Calculated properties

formula; space group; method; result
tetragonal Sc2Se; I4/mmm; LDA; atomic volume 18.1 Å3/atom
tetragonal AgMgSn; I4mm; PBEsol+SOC; calculated band gap E_g 0.00 eV